crystal  symmetry  system  theory  remark  result
pristine β-Si3N4(0001)  -  surface N atom (bonded to H and 2 Si; 0.3 Å below the adsorbate-free surface's top heavy atom) beside reacted H2O (split into OH (on Si) and H (on N)), coverage 0.67 × 10¹⁴ cm⁻²  r2SCAN on r2SCAN+rVV10 geometries  the surface is metastable, as it has a lower form; other products may be lower  ground-state Bader charge of N -1.98 e; Bader atomic charge q(N) in the core-hole final state, hole charge counted -1.55 e
quartz (SiO2)  P3221  defect pair of a nitrogen substitutional on oxygen and a tin substitutional on silicon, charge -1, atom: N with 1 Si at 1.64 Å and 1 Sn at 1.90 Å, part of the defect  r2SCAN meta-GGA  -  ground-state Bader charge of N -1.81 e
pristine GaN(10-10)  -  surface N atom (bonded to 3 Ga, and to Si of the adsorbate; 0.1 Å above the adsorbate-free surface's top heavy atom) beside reacted SiH2Cl2 (split into ClH2Si (on Ga and N) and Cl (on Ga)), coverage 1.01 × 10¹⁴ cm⁻²  r2SCAN on r2SCAN+rVV10 geometries  other products may be lower  ground-state Bader charge of N -1.88 e; Bader atomic charge q(N) in the core-hole final state, hole charge counted -1.51 e